First-principles data

formula  method  remark  fragmentation energy at 0 K [eV]
gas-phase dissociation SnMe2(vinyl)⁺ → SnMe2 + C2H3⁺  ωB97M-V//ωB97X-D3(BJ)  not checked against measurements  4.21